LaSbS2Br2 in P21/c, no. 14 by r2SCAN+rVV10 => hole effective mass at 3° from the normal to the bc plane 1.2 m0, hole effective mass along the b axis 4.2 m0, m_h* (3° from c) 5.4 m0
BaSrAuZn in F-43m by DFT-r2SCAN => ΔH_f -0.43 eV atom⁻¹
SrMgSnBr6 in P42nm, no. 102, 119Sn Mössbauer spectrum by r2SCAN+rVV10 => δ_IS (Sn, rel. to CaSnO3 or SnO2) 4.26 mm/s, electric quadrupole splitting at the tin nucleus 0.14 mm/s, electric field gradient V_zz at Sn -1.70 ×10²¹ V/m², quadrupole asymmetry parameter for tin 0.37
YScPd2 in P4/mmm, no. 123 by DFT-r2SCAN => mean Bader charge on yttrium atoms 1.65 e, mean Bader charge on scandium atoms 1.59 e, mean Bader charge on palladium atoms -1.62 e
La6Al2CO in Fm-3m, no. 225 by DFT-r2SCAN => 5d-projected electron count per La site in the occupied bands 2.0, lanthanum 5d band centre (filled states only, Fermi level at zero) -1.63 eV, 4f-projected electron count per La site in the occupied bands 0.2, lanthanum 4f band centre (filled states only, Fermi level at zero) -1.78 eV, 3p-projected electron count per Al site in the occupied bands 2.3, aluminum 3p band centre (filled states only, Fermi level at zero) -1.03 eV
C28H26N4O10S2 in P-1, no. 2 by r2SCAN+rVV10 => 2p-projected electron count per C site in the occupied bands 2.6, carbon 2p band centre (filled states only, valence band top at zero) -5.15 eV, 1s-projected electron count per H site in the occupied bands 0.6, hydrogen 1s band centre (filled states only, valence band top at zero) -5.84 eV, 2p-projected electron count per O site in the occupied bands 4.8, oxygen 2p band centre (filled states only, valence band top at zero) -2.95 eV
IrGa2Sn in Cmcm, no. 63, 193Ir Mössbauer spectrum by DFT-r2SCAN => chemical isomer shift of Ir relative to iridium metal -0.16 mm/s
ScCd2Sn in P4/mmm, no. 123 by DFT-r2SCAN => plasma energy 5.29 eV, Fermi-surface rms average of v_F 8.59 ×10⁵ m/s, ρ_0 × λ 15.8 ×10⁻¹⁶ Ω m², ħω_p,min 4.80 eV, max. plasma freq. 5.52 eV, ρλ along the most favorable axis 14.7 ×10⁻¹⁶ Ω m²
cubic perovskite RbSrCl3 by r2SCAN+rVV10 => Sr–Cl nearest-neighbor distance 2.80 Å, Rb–Cl nearest-neighbor distance 3.96 Å
ZnMo2O4 in Fd-3m, no. 227 by r2SCAN+U => Zn–O nearest-neighbor distance 1.98 Å, Mo–O nearest-neighbor distance 2.14 Å
WCr4Ir in F-43m, no. 216 by DFT-r2SCAN => W 5d partial density of states at the Fermi level per eV per W atom 1.07, Cr 3d partial density of states at the Fermi level per eV per Cr atom 0.96, Ir 5d partial density of states at the Fermi level per eV per Ir atom 0.62
C4H8ClLiO2 in P212121, no. 19 by r2SCAN+rVV10 => E_hull 194 meV per atom, cohesive energy 4.20 eV atom⁻¹, calculated density 1.44 g/cc
CsRb2ZnF6 in P21/c, no. 14 by DFT-r2SCAN => magnitude of C_Q(Rb) 8.30 MHz, highest Rb NQR frequency 4.73 MHz, electric field gradient V_zz at Zn -4.71 ×10²¹ V/m², quadrupole asymmetry parameter for zinc 0.23, magnitude of C_Q(Zn) 13.9 MHz, highest Zn NQR frequency 4.13 MHz
Tl6Se2S in C2/m, no. 12 by r2SCAN+rVV10 => c-axis electron effective mass 0.17 m0, conduction-band effective mass along b 0.40 m0, effective mass of electrons normal to the (100) plane 0.73 m0
double perovskite Ba2YReO6 by DFT-r2SCAN => ΔH_f -2.92 eV atom⁻¹
CaBi2O4 in R-3m, no. 166 by r2SCAN+rVV10 => conduction-band density-of-states effective mass 3.2 m0, effective density of states in the conduction band at 300 K 1.4e+20 per cm³, energy distance from the lowest conduction band to the next 1.18 eV, hole mass 2.9 m0, DOS effective mass m*_DOS (holes) 8.3 m0, valence-band effective DOS at 300 K 6e+20 per cm³
TlSrCrCl6 in P-31c by r2SCAN+U+rVV10 shifted to the HSE06 gap => refractive index perpendicular to the c axis at 589 nm 1.91, refractive index n in the crystallographic c direction at λ = 589 nm 1.89
MnCrS4 in C2/m, no. 12 by r2SCAN+rVV10 => stiffness coefficient c11 54.9 GPa, stiffness coefficient c12 38.1 GPa, stiffness coefficient c13 36.5 GPa, stiffness coefficient c22 132 GPa, stiffness coefficient c23 29.6 GPa, stiffness coefficient c33 113 GPa
Sc2Mg2Zn15 in R-3m, no. 166 by DFT-r2SCAN => ΔH_f -0.20 eV atom⁻¹
Ta4MoS8 in P63/mmc, no. 194 by DFT-r2SCAN => fractional change in magnetic moment per fractional change in volume 1.61, inverse volume compressibility 96.3 GPa
Ca2MgAu6 in P-3m1 by DFT-r2SCAN => average QTAIM atomic volume of Ca 13.7 Å³, average QTAIM atomic volume of Mg 5.8 Å³, average QTAIM atomic volume of Au 25.6 Å³
CaCr2Al10 in P4/nmm, no. 129 by DFT-r2SCAN => ΔH_f -0.19 eV atom⁻¹
Rb2SnTe2Se in P-1, no. 2 by r2SCAN+rVV10 => E(VB) − E(VB−1) 0.00 eV
MgMnPt4Ga2 in C2/m, no. 12 by r2SCAN + SOC => magnetic anisotropy energy density 1.02 MJ/m³, magnetic anisotropy ΔE 0.76 meV per magnetic atom, magnetocrystalline anisotropy field μ₀H_A 6.0 T, magnetic hardness parameter κ 2.67, theoretical maximum energy product 36 kJ/m³, magnetization due to electron spin 0.42 T
SbPF6 in Pm, no. 6 by r2SCAN+rVV10 => stiffness coefficient c46 3.5 GPa
Sc2Ni3Si5 in Ibam, no. 72 by DFT-r2SCAN => density of electronic states at ε_F 0.27 per eV per atom
Yb2AlSbO6 in I4/m, no. 87 by DFT-r2SCAN => local magnetic moment on Yb 0.10 Bohr magnetons
Na3Tl3PuBr8 in R-3m, no. 166 by r2SCAN+rVV10 => volume per atom 32.5 Å³/atom
Zr6Ru5Pt in Immm, no. 71 by DFT-r2SCAN => reflectance at 450 nm 46 %, reflectance at 550 nm 46 %, reflectance at 633 nm 51 %, reflectance at 650 nm 52 %
TiCuB in Cmcm by DFT-r2SCAN => CIELAB lightness L* 76, a* value -1, CIELAB b* 2, C*_ab 2
Ti6In2Ge in P-62m, no. 189 by DFT-r2SCAN => electric field gradient V_zz at In 17.9 ×10²¹ V/m², quadrupole asymmetry parameter for indium 0.03, magnitude of C_Q(In) 335 MHz, highest In NQR frequency 55.8 MHz, electric field gradient V_zz at Ge -1.25 ×10²¹ V/m², quadrupole asymmetry parameter for germanium 0.67
Ba4Cu2Sc2O9 in Fmmm, no. 69 by DFT-r2SCAN => VB1–VB2 splitting in the spin channel of the VBM 0.00 eV